Computed values

niobium oxide Nb4O5 (P42/nmc, tetragonal) by r²SCAN -> largest local moment 0.17 μB, net magnetization 0.00 T, min(E_non-FM) − E_FM -13 meV per magnetic atom
CuCo3O4 (C2/m) by r2SCAN+U -> largest local moment 2.47 μB, net magnetization 0.00 T, min(E_non-FM) − E_FM -56 meV per magnetic atom
cesium cadmium iron sulfide CsCd4Fe5S12 (P1, triclinic) by r²SCAN -> largest local moment 3.55 μB, net magnetization 0.00 T, min(E_non-FM) − E_FM -328 meV per magnetic atom
Ni2O3 (Fdd2) by HSE -> largest local moment 0.94 μB, net magnetization 0.53 T, min(E_non-FM) − E_FM 2 meV per magnetic atom
nickel palladium fluoride NiPdF4 (Pnc2, orthorhombic) by r2SCAN+U -> largest local moment 1.73 μB, net magnetization 0.00 T, min(E_non-FM) − E_FM -43 meV per magnetic atom
magnesium cobalt manganese oxide MgCo2MnO4 (Pm, monoclinic) by r2SCAN+U -> largest local moment 3.99 μB, net magnetization 0.12 T, min(E_non-FM) − E_FM -83 meV per magnetic atom
Ag4CdFe2TiO8 (C2/m, monoclinic) by r²SCAN -> largest local moment 3.90 μB, net magnetization 0.00 T, min(E_non-FM) − E_FM -45.9 meV per magnetic atom
barium nickel hafnium oxide BaNi2HfO6 (Cm, monoclinic) by r2SCAN+U (remark: the magnetic order is undecided) -> largest local moment 1.67 μB, net magnetization 0.05 T, abs((N_↑ − N_↓)/(N_↑ + N_↓)) at E_F 1 %, min(E_non-FM) − E_FM -30 meV per magnetic atom
Ni3InIO8 (P-1, triclinic) by r2SCAN+U -> largest local moment 1.67 μB, net magnetization 0.00 T
cobalt niobium fluoride CoNbF6 (P21/c, monoclinic) by r2SCAN+U -> largest local moment 2.61 μB, net magnetization 0.00 T, min(E_non-FM) − E_FM -2 meV per magnetic atom
calcium lanthanum germanide Ca2La3Ge5 (Pnma, orthorhombic) by r²SCAN (remark: the magnetic order is undecided) -> largest local moment 0.11 μB, net magnetization 0.05 T, abs((N_↑ − N_↓)/(N_↑ + N_↓)) at E_F 38 %
zirconium silver silicide Zr2AgSi (P4/n, tetragonal) by r²SCAN (remark: the magnetic order is undecided) -> largest local moment 0.13 μB, net magnetization 0.04 T, abs((N_↑ − N_↓)/(N_↑ + N_↓)) at E_F 3 %, min(E_non-FM) − E_FM 3 meV per magnetic atom
HoCrTeO6 (P-31c) by r2SCAN+U (remark: 4f moments left out) -> largest local moment 2.42 μB, net magnetization 0.00 T, min(E_non-FM) − E_FM -6 meV per magnetic atom
potassium iron telluride K4FeTe3 (P21/m, monoclinic) by HSE -> largest local moment 3.49 μB, net magnetization 0.00 T, min(E_non-FM) − E_FM -2 meV per magnetic atom
Ti3NbFe8Sn4 intermetallic (Pm-3m, cubic) by r²SCAN -> largest local moment 2.17 μB, net magnetization 0.00 T, abs((N_↑ − N_↓)/(N_↑ + N_↓)) at E_F 0.00 %
titanium tungsten oxide TiW2O7 (P21/c, monoclinic) by r2SCAN+U+rVV10 (remark: the magnetic order is undecided) -> largest local moment 0.93 μB, net magnetization 0.21 T, min(E_non-FM) − E_FM 0.0 meV per magnetic atom
molybdenum nickel iridium silicide MoNiIrSi2 (P-1, triclinic) by r²SCAN -> largest local moment 0.26 μB, net magnetization 0.00 T, abs((N_↑ − N_↓)/(N_↑ + N_↓)) at E_F 0.00 %, min(E_non-FM) − E_FM -5 meV per magnetic atom
lanthanum titanium vanadium oxide La2TiVO6 (C2/m, monoclinic) by HSE -> largest local moment 2.06 μB, net magnetization 0.00 T, min(E_non-FM) − E_FM -32 meV per magnetic atom
BiFe2SbO8 (Imm2) by r2SCAN+U -> largest local moment 3.99 μB, net magnetization 0.00 T, min(E_non-FM) − E_FM -102.5 meV per magnetic atom
HfNbFe3Ru (R3m) by GGA-PBEsol -> largest local moment 1.54 μB, net magnetization 0.00 T, abs((N_↑ − N_↓)/(N_↑ + N_↓)) at E_F 0.00 %, min(E_non-FM) − E_FM -29 meV per magnetic atom
MgNiCo3O8 (R-3m) by r2SCAN+U (remark: the magnetic order is undecided) -> largest local moment 1.66 μB, net magnetization 0.09 T, min(E_non-FM) − E_FM -28 meV per magnetic atom
silver vanadium oxide AgV2O5 (Pmmn, orthorhombic) by r2SCAN+U -> largest local moment 0.40 μB, net magnetization 0.00 T, min(E_non-FM) − E_FM -5 meV per magnetic atom
Cu4Fe2O5 (C2) by HSE -> largest local moment 3.67 μB, net magnetization 0.00 T, min(E_non-FM) − E_FM -280 meV per magnetic atom
Zr2GeO2 (I4/mmm, tetragonal) by r²SCAN (remark: the magnetic order is undecided) -> largest local moment 0.07 μB, net magnetization 0.06 T, abs((N_↑ − N_↓)/(N_↑ + N_↓)) at E_F 22 %
Al2VSi2O8 (P-3, trigonal) by r2SCAN+U -> largest local moment 2.38 μB, net magnetization 0.00 T, min(E_non-FM) − E_FM -1 meV per magnetic atom
CoInTeO5 (Pc) by r2SCAN+U+rVV10 (remark: the magnetic order is undecided) -> largest local moment 2.57 μB, net magnetization 0.00 T, min(E_non-FM) − E_FM -2 meV per magnetic atom
barium zirconium molybdenum oxide Ba2ZrMoO6 (I4/mmm, tetragonal) by r2SCAN+U -> largest local moment 1.07 μB, net magnetization 0.00 T, min(E_non-FM) − E_FM -49 meV per magnetic atom
Ba5C2F2 (P21/m, monoclinic) by r²SCAN (remark: the magnetic order is undecided) -> largest local moment 0.11 μB, net magnetization 0.02 T, abs((N_↑ − N_↓)/(N_↑ + N_↓)) at E_F 9 %
FeScGeSe5 (P21/m, monoclinic) by r2SCAN+rVV10 -> largest local moment 3.30 μB, net magnetization 0.00 T, min(E_non-FM) − E_FM -321 meV per magnetic atom
magnesium titanium selenide Mg2Ti2Se5 (C2/m, monoclinic) by r2SCAN+rVV10 (remark: the magnetic order is undecided) -> largest local moment 0.80 μB, net magnetization 0.12 T, abs((N_↑ − N_↓)/(N_↑ + N_↓)) at E_F 100 %, min(E_non-FM) − E_FM 0.0 meV per magnetic atom
Ba3V2O7 (P21/c) by r²SCAN (remark: the magnetic order is undecided) -> largest local moment 0.70 μB, net magnetization 0.10 T, min(E_non-FM) − E_FM 1 meV per magnetic atom
chromium niobium oxide CrNbO5 (Pnma, orthorhombic) by r2SCAN+U+rVV10 -> largest local moment 0.76 μB, net magnetization 0.10 T, abs((N_↑ − N_↓)/(N_↑ + N_↓)) at E_F 100 %, min(E_non-FM) − E_FM 11 meV per magnetic atom